Simulation summary

According to r²SCAN+rVV10, the hexagonal TaGe₂(0001)/cubic Ag(111) interface has an interfacial work of separation of 2.25 J/m^2, a minimum distance across the interface d_min of 2.74 Å and a contact potential difference Φ(film) − Φ(substrate) of 0.0315 eV.
At the r²SCAN+rVV10 level, Pm-3m CsBr(100) on Pnma Sb2Se3(100) shows an interfacial work of separation of 0.134 J/m^2, a minimum distance across the interface d_min of 3.58 Å and an interfacial dipole energy of -0.490 eV.
At the r²SCAN+rVV10 level, the orthorhombic AlTaO₄(010)/hexagonal BeO(11-20) interface shows an interfacial work of separation of 2.16 J/m^2, a minimum distance across the interface d_min of 1.66 Å and an interfacial dipole energy of -0.535 eV.
At the r²SCAN+rVV10 level, the trigonal Mg₃Nb₆O₁₁(01-12)/cubic CdS(110) interface shows an interfacial work of separation of 1.36 J/m^2, a minimum distance across the interface d_min of 2.38 Å and an interfacial dipole energy of -1.12 eV.
According to r²SCAN+rVV10, the W(110) [Im-3m]/tetragonal CuAlS₂(101) interface (remark: this method failed a lab check: work of separation) has an interfacial work of separation of 2.22 J/m^2.
According to r²SCAN+rVV10, the orthorhombic YF₃(010)/cubic SnTe(100) interface, fit 2 has an interfacial work of separation of 0.278 J/m^2, a minimum distance across the interface d_min of 3.14 Å and an interfacial dipole energy of 0.00795 eV.
At the r²SCAN+rVV10 level, the cubic K₂SiF₆(110)/cubic BaO(100) interface shows an interfacial work of separation of 0.250 J/m^2, a minimum distance across the interface d_min of 2.81 Å and an interfacial dipole energy of 0.205 eV.
At the r²SCAN+rVV10 level, the cubic FeNi₃(110)/trigonal ZrTe₂(0001) interface shows an interfacial work of separation of 1.72 J/m^2, a minimum distance across the interface d_min of 2.50 Å and a contact potential difference Φ(film) − Φ(substrate) of -0.589 eV.
At the r²SCAN+rVV10 level, the cubic Pb(100)/cubic NiSi₂(110) interface shows an interfacial work of separation of 1.31 J/m^2, a minimum distance across the interface d_min of 2.76 Å and a contact potential difference Φ(film) − Φ(substrate) of -0.895 eV.
At the r²SCAN+rVV10 level, the cubic Co₂FeSi(111)/cubic Rb₂PbCl₆(111) interface (remark: this method failed a lab check: work of separation) shows an interfacial work of separation of 2.50 J/m^2.
At the r²SCAN+rVV10 level, the cubic HfO₂(110)/cubic GaSb(110) interface shows an interfacial work of separation of 0.966 J/m^2, a minimum distance across the interface d_min of 1.83 Å and an interfacial dipole energy of -1.58 eV.
According to r²SCAN+rVV10, the hexagonal BeO(11-20)/cubic Ag₂O(110) interface has an interfacial work of separation of 0.872 J/m^2, a minimum distance across the interface d_min of 1.64 Å and an interfacial dipole energy of 0.621 eV.
At the r²SCAN+rVV10 level, R-3c Ga2O3(10-11) on R-3c MgCO3(10-14) shows an interfacial work of separation of 0.826 J/m^2, a minimum distance across the interface d_min of 1.85 Å and an interfacial dipole energy of 0.718 eV.
According to r²SCAN+rVV10, the hexagonal Mg(0001)/hexagonal MnTe(0001) interface (remark: this method failed a lab check: work of separation) has an interfacial work of separation of 0.512 J/m^2.
According to r²SCAN+rVV10, the tetragonal Sn(100)/cubic MgAu(110) interface has an interfacial work of separation of 1.27 J/m^2, a minimum distance across the interface d_min of 2.84 Å and a contact potential difference Φ(film) − Φ(substrate) of -0.0418 eV.
At the r²SCAN+rVV10 level, the orthorhombic Zr₃AlN(010)/cubic TaN(100) interface, fit 2 shows an interfacial work of separation of 3.58 J/m^2, a minimum distance across the interface d_min of 2.19 Å and a contact potential difference Φ(film) − Φ(substrate) of 1.07 eV.
According to r²SCAN+rVV10, the monoclinic LaTaO₄(001)/cubic CdSe(110) interface has an interfacial work of separation of 0.574 J/m^2, a minimum distance across the interface d_min of 2.19 Å and an interfacial dipole energy of -1.31 eV.
At the r²SCAN+rVV10 level, the GaSe(0001) [P6₃/mmc]/rhombohedral Ba₃W₂O₉(11-23) interface shows an interfacial work of separation of 0.233 J/m^2, a minimum distance across the interface d_min of 2.93 Å and an interfacial dipole energy of -0.0449 eV.
According to r²SCAN+rVV10, the orthorhombic CaSnO₃(010)/tetragonal AlGaAs₂(001) [zincblende (100)] interface, fit 3 has an interfacial work of separation of 1.66 J/m^2, a minimum distance across the interface d_min of 1.93 Å and an interfacial dipole energy of -0.171 eV.
According to r²SCAN+rVV10, the SnSe(010) [Cmcm]/tetragonal PrOCl(001) interface has an interfacial work of separation of 0.355 J/m^2, a minimum distance across the interface d_min of 3.45 Å and an interfacial dipole energy of -0.471 eV.
According to r²SCAN+rVV10, the hexagonal Li₃P(0001)/cubic HfO₂(111) interface has an interfacial work of separation of 0.585 J/m^2, a minimum distance across the interface d_min of 2.03 Å and an interfacial dipole energy of -0.324 eV.
According to r²SCAN+rVV10, P42/mnm TaO2(100) on P-6m2 WC(11-20), fit 2 has an interfacial work of separation of 2.65 J/m^2, a minimum distance across the interface d_min of 2.04 Å and a contact potential difference Φ(film) − Φ(substrate) of -0.564 eV.
According to r²SCAN+rVV10, Fm-3m SnF3(111) on P63/mmc MoTe2(0001) has an interfacial work of separation of 0.180 J/m^2, a minimum distance across the interface d_min of 3.42 Å and an interfacial dipole energy of 0.263 eV.
At the r²SCAN+rVV10 level, the cubic HfW₂(110)/cubic GaN(110) interface (remark: this method failed a lab check: work of separation) shows an interfacial work of separation of 3.86 J/m^2.
At the r²SCAN+rVV10 level, the rhombohedral RbLaSe₂(10-14)/tetragonal InPS₄(100) interface shows an interfacial work of separation of 0.404 J/m^2, a minimum distance across the interface d_min of 2.53 Å and an interfacial dipole energy of -0.384 eV.
According to r²SCAN+rVV10, the hexagonal InGaO₃(11-20)/tetragonal Pb₂ZrTiO₆(110) [perovskite (100)] interface has an interfacial work of separation of 2.02 J/m^2, a minimum distance across the interface d_min of 1.97 Å and an interfacial dipole energy of -0.0759 eV.
According to r²SCAN+rVV10, P63/mmc GaS(0001) on P4/nmm Ba2OTe(001) has an interfacial work of separation of 0.262 J/m^2, a minimum distance across the interface d_min of 3.50 Å and an interfacial dipole energy of 0.134 eV.
At the r²SCAN+rVV10 level, the GaSe(0001) [P6₃/mmc]/monoclinic Ag₂SiS₃(10-1) interface shows an interfacial work of separation of 0.210 J/m^2, a minimum distance across the interface d_min of 2.78 Å and an interfacial dipole energy of -0.402 eV.
At the r²SCAN+rVV10 level, the tetragonal MgF₂(100)/orthorhombic CaTiO₃(001) interface shows an interfacial work of separation of 1.75 J/m^2, a minimum distance across the interface d_min of 2.01 Å and an interfacial dipole energy of 1.41 eV.
According to r²SCAN+rVV10, I4/mmm SrGa4(101) on Ama2 Sr2SnS4(100) (remark: this method failed a lab check: work of separation) has an interfacial work of separation of 1.18 J/m^2.
According to r²SCAN+rVV10, the cubic Na(100)/orthorhombic FeAl₃Si₂(001) interface has an interfacial work of separation of 1.63 J/m^2, a minimum distance across the interface d_min of 3.05 Å and a contact potential difference Φ(film) − Φ(substrate) of -2.01 eV.
At the r²SCAN+rVV10 level, the hexagonal Ru(10-11)/cubic ZnS(110) interface (remark: this method failed a lab check: work of separation) shows an interfacial work of separation of 2.40 J/m^2.